At the r²SCAN+rVV10 level, tetragonal ZrGeTe in P4/nmm shows a net spin moment of 0.0 μB per atom.
According to r²SCAN+rVV10, monoclinic K2TiS3 in C2/c has a cell volume per atom of 26 Å3/atom.
According to DFT (r2SCAN), LuO(OH) in P21/m has an ionisation energy of a hydrogen-like donor of 35.57 meV, a donor Bohr radius of 13.1 angstrom and an ε_static (point-charge screening) of 15.5.
At the DFT (PBE) level, the hexagonal BaAgP(10-12) surface in P6_3/mmc shows an E_surf of 0.5 J/m².
At the PET-MAD corrected by r²SCAN+rVV10, by classical dynamics level, rhombohedral KCuSc2Te4 in R3m (element: Cu, temperature: 600, vacancies: 0) (remark: an upper limit) shows a log Cu tracer diffusivity (or upper bound) in the defect-free crystal at 600 K of -6.41 log₁₀ of cm²/s and a log σ_ion (or upper bound) for Cu in the ideal lattice from DFT-corrected MLIP MD at T = 600 K of -2.30 S/cm.
At the HSE06 with PBE spin-orbit shift and PBE potential alignment level, Ga3InAs2Sb2 on InAs at −0.5% strain, cation first (remark: positive if it keeps its carrier in the second material) shows a ΔEv of -0.360 eV and a CBO of 0.182 eV.
According to hybrid DFT (HSE06), TiPtIn in F-43m has a calculated energy band gap of 0.0 eV.
At the r²SCAN with spin-orbit coupling level, TaOAt2 in C2/m shows a r2SCAN spin splitting at the valence band maximum of 0.000 meV, a r2SCAN-calculated Rashba SOC parameter α of the VB edge of 0.00 eV Å, a r²SCAN spin-splitting energy ΔE at the CBM of 0.000 meV, a Rashba coupling strength αR at the bottom of the conduction band in r2SCAN of 0.00 eV Å and a valley splitting Δv of the valence band edge at the r²SCAN level of 0.000 meV.